Computed values

bare AlN (10-10) substrate, O atom (bonded to C) of intact adsorbed CO, adsorbate coverage of 1.08 per nm² | r2SCAN ΔSCF on r2SCAN+rVV10 geometries (remark: its lab check passed, but had no case like this; less sure, as electrons probably drifted into a level that the hole pulls down) | O 1s binding energy (referenced to the vacuum level of the adsorbate-free surface, calibrated to one measured line) 539.34 eV
In-Ga-Zn oxide (amorphous, 2:1:2 metal atomic ratio), O atom (neighbours Zn at 1.90 Å (which has 3 O), In at 2.07 Å (5 O), In at 2.07 Å (4 O); 3.07 Å from the defect) at an O vacancy (charge +1; the missing O was bonded to 1 In and 3 Zn; nearest metals Zn at 1.6 Å, Zn at 1.9 Å, In at 2.5 Å, Zn at 3.2 Å and Zn at 3.5 Å) | r2SCAN (remark: a learned potential made the glass; this form is never the stable one in HSE06) | l = 0 component of the spin population in the atom's PAW augmentation sphere 0.003 electrons | p-electron spin moment of the atom within its PAW sphere 0.032 electrons
Hf0.5Zr0.5O2 in the tetragonal P42/nmc structure with Ga replacing 3.12% of the cations and F replacing 1.56% of the anions, zero stress, one Zr16Hf15GaO63F special quasirandom structure (SQS) | r2SCAN+rVV10 | O effective coordination number 3.2 | mean bond length of oxygen atoms 2.129 Å | F effective coordination number 2.9 | mean bond length of fluorine atoms 2.229 Å
wurtzite GaN doped with 16.7% Sc on the cation sites, zero stress, single Ga40Sc8N48 SQS, monodomain state | HSE06 (remark: the same calculation in r2SCAN+rVV10 missed its lab check) | piezoelectric strain coefficient d33 5.5 pm/V | piezoelectric strain coefficient d31 -2.4 pm/V | piezoelectric strain coefficient d15 -3.1 pm/V | thin-film piezoelectric coefficient d33,f along c, substrate-clamped 3.74 pm/V
α-quartz SiO2(0001) with 9.7 geminal silanols per nm², etch step (*O)SiF3 + PF5(g) → *OPF4 + SiF4(g) (PF5 breaking the last Si-O back bond; once the site has reacted with 1 HF), 1.44 nm² cell | RPBE//r2SCAN+rVV10 (remark: r2SCAN+rVV10 missed its lab check on barriers; the saddle covers only part of the step) | reaction barrier measured from the adsorbed initial state 4.29 eV | transition state energy ETS referenced to the free reactants 4.88 eV
the reaction CH3C(CH3)CH3* → CH3C(CH2)CH3* + H* on Ru(10-11) | RPBE//rev-vdW-DF2 (remark: not checked against measurements) | ΔE_rxn (species adsorbed separately) -0.77 eV
gaseous NCl2, name: nitrogen dichloride | ωB97M-V//ωB97X-D3(BJ) | contribution of chlorine 3p atomic orbitals to the molecular orbital holding the excess electron in the dissociated anion 98 % | r_rms of the excess-electron orbital (fragmented anion) 1.3 Å
substrate-free Hf0.5Zr0.5O2 film with a thickness of 2 cation layers, cut parallel to the (001) plane of the polar Pca21 crystal, polar c axis, layer-by-layer Hf/Zr ordering, coverage of 2 H2O on each face with 1 H⁺ relocated from the positive to the negative face, both per 26 Å² | one-shot HSE06 on r2SCAN+rVV10 orbitals and geometries (remark: this method missed its lab check; sensitive to the arrangement of H; the k-mesh can miss a band edge) | E_vac − E_VBM(bulk) at the positive polar surface 6.82 eV | depth of the bulk valence band maximum below the vacuum level of the negative polar face 6.99 eV
interstitial H near the HfO2/Si(001) interface, 2.2 Å into the amorphous HfO2 from interface 1, the upper (001) face of Si against HfO2, bonded to 1 O at charge +1, bonded to 1 Hf + 1 Si at charge -1, Fermi level at the VBM of Si, against H2 molecules | HISS (remark: one site in one model; its depth differs with its charge; not checked against measurements) | E_f (q = -1) 1.97 eV
hydroxylated (010) surface of β-Ga2O3 with terminal and bridging OH densities of 5.8 and 5.8 nm⁻², respectively, reaction O-H* + (O)2GaMe* → (O)3Ga* + CH4 (later ligand exchange; following O-H* + GaMe3 → O-GaMe2* + CH4 and then O-H* + O-GaMe2* → (O)2GaMe* + CH4; the grafted Ga is bonded to two O and two OH of the surface), 1.37 nm² supercell | rev-vdW-DF2//r2SCAN+rVV10 (remark: r2SCAN+rVV10 missed its lab check on barriers) | activation energy Ea 1.56 eV | reverse activation barrier measured from the adsorbed final state 1.23 eV
breaking of the Ge-O bond in a cluster model of SiGe oxide, Ge(OH)3-OSiH3, on reaction with H2SO4 in the aqueous phase, reactants plus 3 explicit H2O, preformed etchant complex conc. 1 M, associative mechanism | r2SCAN-D4/SMD//B3LYP-D4 (remark: this method missed its lab check) | G(reactant complex) − G(separated reactants) at 25 °C 10.8 kJ/mol | ΔG‡(TS1) vs. separated reactants (Ge–O formation + H transfer, 25 °C) 20.5 kJ/mol | relative Gibbs energy of intermediate 1 (adduct, 25 °C, separated reactants = 0) 18.1 kJ/mol | TS2 free energy referenced to the free reactants (H-transfer step, T = 25 °C) 27.7 kJ/mol | second-intermediate free energy referenced to the free reactants (adduct, 25 °C) 31.7 kJ/mol | Gibbs free energy change at 25 °C from the isolated reactants to the third transition state (transfer of hydrogen) 29.7 kJ/mol
MoSi2 (space group I4/mmm), free-standing 0.68 nm thick (110) film, 3 atomic layers | RPBE on rescaled r2SCAN geometries (remark: not checked against measurements) | energy per atom relative to the bulk crystal at 0 K 0.499 eV/atom | (E − E_bulk)/A at 0 K (A the nominal surface area) 2.00 J m⁻²
SiH3 adsorbed on Si0.5Ge0.5(100)-(2×1), with one H on each dimer atom, coverage 0.82 per nm², intact | r2SCAN+rVV10 (remark: one random arrangement of the alloy; at best metastable, as a reacted form is lower in r2SCAN+rVV10; a bond of the surface opens) | slab deformation energy 2.26 eV | adsorbate distortion energy 0.02 eV | adsorbate-surface interaction energy E_int at the adsorbed geometry -3.20 eV | ΔEc,nl on adsorption (nonlocal dispersion term) -0.16 eV | zero-point energy change upon adsorption (ΔZPE) 0.10 eV | highest harmonic wavenumber of the adsorbate 2198 cm⁻¹
amorphous InGaZnO4, Ga atom (bonded to 4 O; 3.52 Å from the defect) at an O vacancy holding two H (charge +2; as one H on metal and a hydroxyl; the missing O was bonded to 3 In and 1 Zn; nearest metals In at 1.8 Å, Zn at 2.0 Å, In at 2.4 Å, In at 2.6 Å and Ga at 3.5 Å) | LAK on r2SCAN geometries (remark: such values missed their lab check; a learned potential made the glass; includes a lasting rearrangement of the glass) | ⁷¹Ga quadrupole coupling C_Q (eQV_zz/h) -10.4 MHz
copper (Cu) (space group Fm-3m, No. 225), solute Mo on the (111) surface, unreconstructed stepped (332) surface, 11.7 Å wide terraces, close-packed B steps with triangular microfacets, one step-edge Cu replaced by Mo every 7.6 Å along the edge | PBEsol | height relative to the unrelaxed step edge -0.03 Å | lateral offset from the unrelaxed step edge toward the lower terrace 0.00 Å | minimum Mo-Cu distance 2.53 Å
clean (100) surface of TiN, reaction [C5H7O2]* + Ru(tmm)(CO)3 → [C5H7O2]Ru(tmm)(CO)2* + CO (Ru(tmm)(CO)3 = tricarbonyl(trimethylenemethane)ruthenium) at a full inhibitor layer of acetylacetone (enol) (bound by Hacac → C5H7O2* + ½ H2; 3.4 per nm²), less one molecule per cell,, surface cell area 1.78 nm² | rev-vdW-DF2//r2SCAN+rVV10 (remark: not checked against measurements; a structure isn't fully relaxed; from a constrained structure, not a true saddle) | ΔETS (vs. separated reactants) 2.34 eV